Crystal & Space group & System & Theory & Remark & Surface energy [J/m²] & measured \\
\hline
hcp gadolinium & - & (0001) facet, 8.7 Å film & PBE & - & 0.89 & - \\
NiPt$_3$Si$_4$ & P2$_1$/m & (010) facet, 3.5 Å film & MACE-MPA-0 (machine-learned potential) & - & 1.25 & - \\
wurtzite ZnSe & P63mc & (11-20) surface, 8.1 Å film & r2SCAN+D4 & doubtful: it includes the strain energy of another functional's geometry & 0.47 & ZnSe (F-43m): surface energy = 0.6 J/m² ((110) face, fracture energy, fracture experiments) \\
CoRe$_3$ & P6$_3$/mmc & (10$\bar{1}$0) facet, 4.6 Å film & PET-OMat-S (machine-learned potential) & - & 3.19 & - \\
TiLa$_2$MgO$_6$ & P2$_1$/c & (010) facet, 5.6 Å film & PET-OMAD-S+D3(BJ) (machine-learned potential) & - & 1.28 & - \\
Al$_3$Ga$_2$P$_2$As$_3$ & Imm2 & (100) facet, 4.0 Å film & PBE & - & 0.57 & - \\
theta-alumina & - & (100) facet, 5.7 Å film & MACE-MPA-0 (machine-learned potential) & - & 0.58 & Al2O3 (phase not stated): mean surface energy = 0.9 J/m² \\
V2ZnAl & P4/mmm & (110) surface, 5.5 Å film & CHGNet 0.3.0 (machine-learned potential) & - & 1.26 & - \\
zirconium titanate (ZrTiO$_4$) & P2$_1$2$_1$2 & (001) facet, 11.4 Å film & rigid-ion Morse (force field) & - & 3.84 & - \\
L10 ZnPt & P4/mmm & (110) facet, 10.2 Å film & PBE & - & 1.53 & - \\
NiCoSi$_2$ & Pmn2$_1$ & (010) facet, 10.3 Å film & MACE-MPA-0 (machine-learned potential) & - & 2.23 & - \\
L12 ZrIr3 & Pm-3m & (111) surface, 9.2 Å film & PBEsol & doubtful: it includes the strain energy of another functional's geometry & 2.81 & - \\
NbHfCN & P$\bar{6}$m2 & (11$\bar{2}$0) facet, 3.7 Å film & PBEsol & - & 1.93 & - \\
AlBAs$_2$ & R3m & (11$\bar{2}$0) facet, 5.5 Å film & PET-OMAD-S (machine-learned potential) & - & 0.60 & - \\
Ca$_2$PbF$_6$ & P$\bar{3}$m1 & (10$\bar{1}$0) facet, 10.3 Å film & r2SCAN+rVV10+SOC & doubtful: it includes the strain energy of another functional's geometry & 0.79 & - \\
AlBN$_2$ & Pmc2$_1$ & (010) facet, 5.0 Å film & r2SCAN & - & 1.76 & - \\
rock-salt zinc oxide & - & (001) facet, 6.4 Å film & WC & doubtful: it includes the strain energy of another functional's geometry & 0.78 & - \\
SnGeO4 & P21212 & (010) surface, 10.2 Å film & PBE+D3(BJ) & doubtful: it includes the strain energy of another functional's geometry & 1.63 & - \\
Mo$_3$Ta$_2$ & Fmmm & (010) facet, 4.6 Å film & r2SCAN & doubtful: it includes the strain energy of another functional's geometry & 2.81 & - \\
CrAs & Pnma & (010) surface, 7.2 Å film & r2SCAN & doubtful: it includes the strain energy of another functional's geometry & 1.14 & - \\
CoFeB$_2$ & Pmn2$_1$ & (100) facet, 6.0 Å film & PET-OMat-S (machine-learned potential) & - & 2.98 & - \\
orthorhombic nickel monosilicide & Pnma & (001) facet, 8.3 Å film & LDA & doubtful: it includes the strain energy of another functional's geometry & 2.18 & - \\
orthorhombic BaI2 & Pnma & (001) surface, 15.9 Å film & PBEsol & - & 0.25 & - \\
Mg3Cd3S3Te2Se & P31m & (10-10) surface, 13.0 Å film & RPBE & doubtful: it includes the strain energy of another functional's geometry & 0.21 & - \\